Simulation summary

harmonic transition-state theory on optB88-vdW//rev-vdW-DF2 run on cyclopentadienyl formation on Cu(111) via cyclo[CH(O)CHCHCHCH]* → C5H5* + O* (remark: the same calculation in rev-vdW-DF2 missed its lab check on barriers) finished: log10(kf/s⁻¹) at 200 °C = 9.8, log10(kf/s⁻¹) at 300 °C = 10.5, log10(kf/s⁻¹) at 400 °C = 11.0, log10 kb (s⁻¹ per site, unit coverages) at 300 °C = 4.2
DFT-r2SCAN run on α-quartz GeO2, B_{Ge}, net spin 2 μB at charge +1 and 1 μB at charge 0, in a metastable form at charge +1 (remark: the same atoms are lower as another defect; one charge would lose its carrier to a band; depends on the cell's size; from an extrapolated curve; such values missed their lab check) finished: structural relaxation energy of the q = +1 state from the atomic positions of the q = 0 state = 0.35 eV, Huang–Rhys factor S for relaxation in charge state +1 from the geometry of charge state 0 = 6.6
rev-vdW-DF2 run on adsorbed SiO on the Si-terminated (110) surface of Mo3Si at a preadsorbed Si coverage of 17.7 atoms nm⁻², 1.35 nm² cell (remark: the surface itself rearranges; the search may have missed a lower arrangement of the layer) finished: smallest bond length between O of the adsorbate and Si of the surface = 1.67 Å, shortest silicon-silicon bond from adsorbate to surface = 2.54 Å, d(O–Si) in the adsorbate = 1.70 Å
r2SCAN on HSE06 geometries run on alpha-Al2O3, (Ga_{Al} + La_{Al}) complex, charge +1, spin 1/2, about C1 symmetry, nucleus: La with 10 O at 2.14 to 3.04 Å, part of the defect, 4.16 Å from the atom with the most spin (remark: the isotropic part lacks core polarization) finished: isotropic HFCC for lanthanum-139 = 33.9 MHz, anisotropic ¹³⁹La hyperfine coupling constant b (A∥ = a + 2b) = 52.6 MHz
DFT-r2SCAN run on amorphous Ga-Zn-O with Ga:Zn = 1:2, Zn atom (bonded to 4 O; 3.16 Å from the defect) at interstitial H (charge -1; as H on metal; nearest metals Ga at 1.6 Å, Ga at 2.4 Å, Zn at 3.0 Å, Zn at 3.2 Å and Zn at 3.3 Å) (remark: not checked against measurements; a learned potential made the glass; usually not the lowest form at this charge; includes a lasting rearrangement of the glass; without the cell's charged background, about 0.2 eV higher per unit of positive charge; with the core hole its sign may differ) finished: Zn 1s XPS binding energy shift (initial-state approximation) referenced to the mean of all Zn sites in the defect-free film = -0.50 eV, Zn 1s binding energy shift in the initial-state approximation, relative to the same atom without the defect = 0.01 eV
HISS run on vacancy on the Si site near the interface of SiO2 and relaxed Si0.5Ge0.5 (001), 0.8 Å into the Si0.5Ge0.5 from interface 2, at a site bonded to 1 Ge + 2 O + 1 Si (remark: one site in one model; includes a wider rearrangement of the stack; the same calculation in HSE06 missed its lab check) finished: Et − Ev (+1/0), Si0.5Ge0.5 = 0.05 eV
CCSD(T) with measured sublimation enthalpies run on reaction MoCp2Cl2(g) + 5/3 O2(g) → Mo(s) + 4/3 CpH(g) + 10/3 CO(g) + 2 HCl(g) finished: reaction enthalpy at 298 K = -4.02 eV
DFT-HSE06 run on hexagonal La2O3 (space group P-3m1), Hf on La's site next to Zr on La's site, charge +1, spin 1/2, about Cs symmetry, nucleus: La with 7 O at 2.39 to 2.83 Å, 5.09 Å from the atom with the most spin (remark: this charge is never the stable one; the isotropic part lacks core polarization) finished: isotropic HFCC for lanthanum-139 = -10.6 MHz, anisotropic ¹³⁹La hyperfine coupling constant b (A∥ = a + 2b) = 2.27 MHz